1. 4Hc-Se2Ta, Hf_Ta (site 1 of 2), on 1 of 16 sublattice sites: optPBE-vdW (remark: doubtful: it includes the strain energy of another functional's geometry) substitution energy E_sub -0.92 eV